| Formula | Space group | Theory | Result |
|---|---|---|---|
| TlGeVBr6 | No. 149 | r2SCAN+U+rVV10 | saturation magnetization 0.081 T |
| Cu3Mn2F12·12H2O | No. 2 | r2SCAN+U | saturation magnetization 0.13 T |
| EuY2S4 | Pnma | r²SCAN | saturation magnetization 0.48 T; spin polarization at E_F 86 % |
| rubidium yttrium plutonium oxide (Rb4Y3PuO8) | No. 166 | r2SCAN+U | saturation magnetization 0.21 T |
| niobium iron aluminum boride (Nb2Fe5AlB2) | No. 127 | r²SCAN | saturation magnetization 0.099 T; spin polarization at E_F 33 % |
| ordered CeAs0.25P0.75 | No. 47 | r2SCAN+rVV10 | saturation magnetization 0.20 T; spin polarization at E_F 86 % |
| Li4Cr2Sn3V3O16 | P1 | r2SCAN+U | saturation magnetization 0.039 T |
| Ni6AuZn2 intermetallic | No. 12 | r²SCAN | saturation magnetization 0.27 T; spin polarization at E_F -57 % |
| sodium manganese tantalum selenide (Na3Mn3TaSe8) | No. 166 | r²SCAN | saturation magnetization 0.44 T; spin polarization at E_F 100 % |
| potassium lithium technetium fluoride (KLiTcF6) | No. 163 | r²SCAN | saturation magnetization 0.25 T |
| Ti3Zn5 intermetallic | No. 139 | r²SCAN | saturation magnetization 0.090 T; spin polarization at E_F -23 % |
| rubidium rhodium oxide (Rb3Rh2O6) | No. 148 | r²SCAN | saturation magnetization 0.18 T; spin polarization at E_F -99 % |
| MgFe3Pd12 intermetallic | No. 123 | r²SCAN | saturation magnetization 0.68 T; spin polarization at E_F -50 % |
| zinc vanadium oxide (Zn2V3O8) | No. 186 | r2SCAN+U | saturation magnetization 0.26 T |
| thallium copper neptunium sulfide (TlCuNpS3) | No. 63 | r²SCAN | saturation magnetization 0.24 T |
| copper nickel fluoride (Cu2NiF8) | No. 14 | r2SCAN+U | saturation magnetization 0.18 T |